rock-salt MgSe (space group Fm-3m)
functional: AMSET without the carriers' screening of phonons (r²SCAN's bands fitted to HSE06's, with spin-orbit coupling)
polar optical phonon (POP) fraction of intrinsic electron scattering at 900 K: 98 %
AMSET peak σS² along the most favourable axis divided by σS² along the least favourable axis at equal n-type doping and 900 K: 1.0
peak n-type thermoelectric power factor S²σ at 900 K along the most favorable axis, from AMSET: 9.9 μW/(cm K²)
AMSET n-type conductivity at 900 K for n = 10¹⁹ cm⁻³: 25 S/cm
μn from AMSET at 900 K and 10¹⁹ electrons/cm³: 16 cm²/(V s)

barium tungsten oxide (Ba3W2O9) (space group R-3c, #167)
functional: AMSET without the carriers' screening of phonons (r²SCAN's bands fitted to HSE06's, with spin-orbit coupling)
polar optical phonon (POP) fraction of intrinsic electron scattering at 900 K: 99 %
AMSET peak σS² along the most favourable axis divided by σS² along the least favourable axis at equal n-type doping and 900 K: 1.6
peak n-type thermoelectric power factor S²σ at 900 K along the most favorable axis, from AMSET: 0.7 μW/(cm K²)
AMSET n-type conductivity at 900 K for n = 10¹⁹ cm⁻³: 0.00 S/cm
μn from AMSET at 900 K and 10¹⁹ electrons/cm³: 0.0 cm²/(V s)

CaZn2Te3 (space group Cc)
functional: AMSET without the carriers' screening of phonons (r²SCAN's bands fitted to HSE06's, with spin-orbit coupling)
polar optical phonon (POP) fraction of intrinsic electron scattering at 900 K: 91 %
AMSET peak σS² along the most favourable axis divided by σS² along the least favourable axis at equal n-type doping and 900 K: 13.3
peak n-type thermoelectric power factor S²σ at 900 K along the most favorable axis, from AMSET: 7.5 μW/(cm K²)
AMSET n-type conductivity at 900 K for n = 10¹⁹ cm⁻³: 63 S/cm
μn from AMSET at 900 K and 10¹⁹ electrons/cm³: 39 cm²/(V s)

CdZn4Se5 (space group I-4m2)
functional: AMSET without the carriers' screening of phonons (r²SCAN's bands fitted to HSE06's, with spin-orbit coupling)
polar optical phonon (POP) fraction of intrinsic electron scattering at 900 K: 95 %
AMSET peak σS² along the most favourable axis divided by σS² along the least favourable axis at equal n-type doping and 900 K: 1.0
peak n-type thermoelectric power factor S²σ at 900 K along the most favorable axis, from AMSET: 5.1 μW/(cm K²)
AMSET n-type conductivity at 900 K for n = 10¹⁹ cm⁻³: 120 S/cm
μn from AMSET at 900 K and 10¹⁹ electrons/cm³: 75 cm²/(V s)

lanthanum bismuth oxide (La3BiO7) (space group Cmcm, #63)
functional: AMSET without the carriers' screening of phonons (r²SCAN's bands fitted to HSE06's, with spin-orbit coupling)
polar optical phonon (POP) fraction of intrinsic electron scattering at 900 K: 99 %
AMSET peak σS² along the most favourable axis divided by σS² along the least favourable axis at equal n-type doping and 900 K: 3.0
peak n-type thermoelectric power factor S²σ at 900 K along the most favorable axis, from AMSET: 2.0 μW/(cm K²)
AMSET n-type conductivity at 900 K for n = 10¹⁹ cm⁻³: 4 S/cm
μn from AMSET at 900 K and 10¹⁹ electrons/cm³: 3 cm²/(V s)

ZnBeGe2N4 (space group I-4, #82)
functional: AMSET without the carriers' screening of phonons (r²SCAN's bands fitted to HSE06's, with spin-orbit coupling)
polar optical phonon (POP) fraction of intrinsic electron scattering at 900 K: 97 %
AMSET peak σS² along the most favourable axis divided by σS² along the least favourable axis at equal n-type doping and 900 K: 1.0
peak n-type thermoelectric power factor S²σ at 900 K along the most favorable axis, from AMSET: 5.0 μW/(cm K²)
AMSET n-type conductivity at 900 K for n = 10¹⁹ cm⁻³: 58 S/cm
μn from AMSET at 900 K and 10¹⁹ electrons/cm³: 36 cm²/(V s)

BaLa2O4 (space group Pnma)
functional: AMSET without the carriers' screening of phonons (r²SCAN's bands fitted to HSE06's, with spin-orbit coupling)
polar optical phonon (POP) fraction of intrinsic electron scattering at 900 K: 99 %
AMSET peak σS² along the most favourable axis divided by σS² along the least favourable axis at equal n-type doping and 900 K: 3.8
peak n-type thermoelectric power factor S²σ at 900 K along the most favorable axis, from AMSET: 2.9 μW/(cm K²)
AMSET n-type conductivity at 900 K for n = 10¹⁹ cm⁻³: 4 S/cm
μn from AMSET at 900 K and 10¹⁹ electrons/cm³: 2 cm²/(V s)

Bi3Mo2AsO12 (space group P1, #1)
functional: AMSET without the carriers' screening of phonons (r²SCAN's bands fitted to HSE06's, with spin-orbit coupling)
polar optical phonon (POP) fraction of intrinsic electron scattering at 900 K: 87 %
AMSET peak σS² along the most favourable axis divided by σS² along the least favourable axis at equal n-type doping and 900 K: 11.1
peak n-type thermoelectric power factor S²σ at 900 K along the most favorable axis, from AMSET: 4.4 μW/(cm K²)
AMSET n-type conductivity at 900 K for n = 10¹⁹ cm⁻³: 1 S/cm
μn from AMSET at 900 K and 10¹⁹ electrons/cm³: 1 cm²/(V s)

Bi3W2AsO12 (space group P1)
functional: AMSET without the carriers' screening of phonons (r²SCAN's bands fitted to HSE06's, with spin-orbit coupling)
polar optical phonon (POP) fraction of intrinsic electron scattering at 900 K: 87 %
AMSET peak σS² along the most favourable axis divided by σS² along the least favourable axis at equal n-type doping and 900 K: 15.5
peak n-type thermoelectric power factor S²σ at 900 K along the most favorable axis, from AMSET: 5.3 μW/(cm K²)
AMSET n-type conductivity at 900 K for n = 10¹⁹ cm⁻³: 2 S/cm
μn from AMSET at 900 K and 10¹⁹ electrons/cm³: 1 cm²/(V s)

rock-salt InN
functional: AMSET without the carriers' screening of phonons (r²SCAN's bands fitted to HSE06's, with spin-orbit coupling)
polar optical phonon (POP) fraction of intrinsic electron scattering at 900 K: 99 %
AMSET peak σS² along the most favourable axis divided by σS² along the least favourable axis at equal n-type doping and 900 K: 1.0
peak n-type thermoelectric power factor S²σ at 900 K along the most favorable axis, from AMSET: 4.6 μW/(cm K²)
AMSET n-type conductivity at 900 K for n = 10¹⁹ cm⁻³: 172 S/cm
μn from AMSET at 900 K and 10¹⁹ electrons/cm³: 107 cm²/(V s)

CdGaPS (space group R3m, #160)
functional: AMSET without the carriers' screening of phonons (r²SCAN's bands fitted to HSE06's, with spin-orbit coupling)
polar optical phonon (POP) fraction of intrinsic electron scattering at 900 K: 93 %
AMSET peak σS² along the most favourable axis divided by σS² along the least favourable axis at equal n-type doping and 900 K: 1.3
peak n-type thermoelectric power factor S²σ at 900 K along the most favorable axis, from AMSET: 10.4 μW/(cm K²)
AMSET n-type conductivity at 900 K for n = 10¹⁹ cm⁻³: 140 S/cm
μn from AMSET at 900 K and 10¹⁹ electrons/cm³: 88 cm²/(V s)

zinc tungsten oxide (Zn2WO4) (space group C2/c, #15)
functional: AMSET without the carriers' screening of phonons (r²SCAN's bands fitted to HSE06's, with spin-orbit coupling)
polar optical phonon (POP) fraction of intrinsic electron scattering at 900 K: 98 %
AMSET peak σS² along the most favourable axis divided by σS² along the least favourable axis at equal n-type doping and 900 K: 1.9
peak n-type thermoelectric power factor S²σ at 900 K along the most favorable axis, from AMSET: 4.2 μW/(cm K²)
AMSET n-type conductivity at 900 K for n = 10¹⁹ cm⁻³: 1 S/cm
μn from AMSET at 900 K and 10¹⁹ electrons/cm³: 1 cm²/(V s)